HfSiO$_{4}$ (hafnium silicate) (Cmmm, No. 65), (010) surface plane, 9.8 Å film by rSCAN (remark: doubtful: it includes the strain energy of another functional's geometry) → surface energy per unit area 1.67 J/m^2
S phase (Al$_{2}$CuMg), (001) surface plane, 7.0 Å film by GGA-PBEsol → surface energy per unit area 1.57 J/m^2